Within vdW-DF-cx, Hf2ZrS6 (R-3) (+1% biaxial strain in the (0001) plane) is found to have a cell volume per atom of 21.8 A^3/atom.